DFT results

orthorhombic Fe1 O1 Te1 [Cmmm, no. 65] / r2SCAN meta-GGA / DOS(E_F) (with SOC): 0.51 per eV per atom